compound; symmetry; case; method; result
barium copper scandium selenide (BaCuScSe3); Cmcm, orthorhombic; (100) face, outermost layer BaCuScSe3, subsurface BaCuScSe3; r²SCAN; "change in distance of the outermost Sc atoms from the slab midplane on relaxation -0.50 Å; change in distance of the outermost Ba atoms from the slab midplane on relaxation 0.07 Å; change in distance of the outermost Cu atoms from the slab midplane on relaxation -0.32 Å"
InSb2S4Cl; C2/m, monoclinic; Mg_{In}; HSE06; "(0/−) defect level above the top of the valence band 0.01 eV; (0/−) defect level below the bottom of the conduction band 2.19 eV"